Q: What does hybrid DFT (HSE06) give for orthorhombic BaNiPb₂ [Cmcm] (+1% uniaxial strain parallel to [100])?
A: The density of states within about 0.2 eV of the Fermi energy is 0.515 states/eV per atom, the total energy per atom referenced to zero strain is 0.497 meV per atom and the uniaxial stress σ (positive in tension) is 0.521 GPa.

Task: estimate the hybrid DFT (HSE06) result for rhombohedral LiNCO [R3m].
Answer: atomic volume 11.0 Å3/atom